Simulation summary

monoclinic PbSr3F8 [C2/m, monoclinic]
functional: PBE+D3
remark: doubtful
hole mass (harmonic mean over directions): 5.370 m_e

YAlN2 [R-3m]
functional: r²SCAN
hole mass (harmonic mean over directions): 0.462 m_e